DFT results

Compound & Symmetry & System & Method & AFM transition temperature T_N from linear-response J$_{ij}$ [K] \\
\hline
VCrAs2 & Pmc21 & transition: Néel & r2SCAN linear response, Monte Carlo & 656 \\